Hg1 Se2 Sn1, 2D form, bilayer, parallel stacking, Se over Se by rVV10 → interlayer binding energy of the bilayer 0.250 J m⁻²